First-principles data

[r2SCAN+rVV10 with HSE06 band edges] R-3 CaSnF6(01-12) on Fd-3m CoCr2O4(111): valence band offset of CaSnF₆ with respect to CoCr₂O₄ = -5.91 eV, conduction band offset of CaSnF₆ with respect to CoCr₂O₄ = -1.79 eV
[r2SCAN+rVV10] tetragonal TiAl(101) covered by monoclinic MoO₂(101̄): interfacial work of separation = 3.58 J/m2, minimum interfacial distance = 1.90 Å, contact potential difference Φ(MoO₂) − Φ(TiAl) = 0.389 eV
[HSE06 with spin–orbit coupling] GaAs₁₋ₓPₓ (x = 0.6875)/In₀.₄₃₇₅Al₀.₁₈₇₅Ga₀.₃₇₅As heterojunction (substrate: GaAs(001)): conduction band offset of In₀.₄₃₇₅Al₀.₁₈₇₅Ga₀.₃₇₅As with respect to GaAs₀.₃₁₂₅P₀.₆₈₇₅ = -0.348 eV, valence band offset of GaAs₀.₃₁₂₅P₀.₆₈₇₅ with respect to In₀.₄₃₇₅Al₀.₁₈₇₅Ga₀.₃₇₅As = -0.235 eV, calculated band gap E_g of GaAs₀.₃₁₂₅P₀.₆₈₇₅ = 1.66 eV, calculated band gap E_g of In₀.₄₃₇₅Al₀.₁₈₇₅Ga₀.₃₇₅As = 1.07 eV
[r²SCAN] Sr on ZnS(001): interface energy = -4.12 J/m2
[r2SCAN+rVV10] Fm-3m Pt(111) on Im-3m Ta(110): interfacial work of separation = 5.97 J/m2, minimum interfacial distance = 2.53 Å, contact potential difference Φ(Pt) − Φ(Ta) = 0.733 eV
[r2SCAN+rVV10] α-MoB(001) covered by WC-type MoP(101̄0): interfacial work of separation = 2.72 J/m2, minimum interfacial distance = 2.48 Å, contact potential difference Φ(MoP) − Φ(MoB) = 0.717 eV
[r2SCAN+rVV10] rhombohedral Ge₄As₂Te₇(0001) covered by rhombohedral NaYS₂(0001): interfacial work of separation = 0.319 J/m2, minimum interfacial distance = 3.28 Å, interface dipole = -0.916 eV
[r2SCAN+rVV10 with HSE06 band edges] cubic Fe(100) on tetragonal BaTiO₃(100) (remark: this method failed a lab check: a barrier's change between two metals on one substrate): E_c − E_F at the interface = 0.821 eV, E_F − E_v at the interface = 2.46 eV